{"formula": "SnPb₃", "sg": "I-42d, tetragonal", "xc": "PBEsol", "remark": "doubtful: the cell and its end members may not have kept one structure", "alloy formation energy referenced to the I41/amd phases of tin and lead [meV/atom]": 5.970}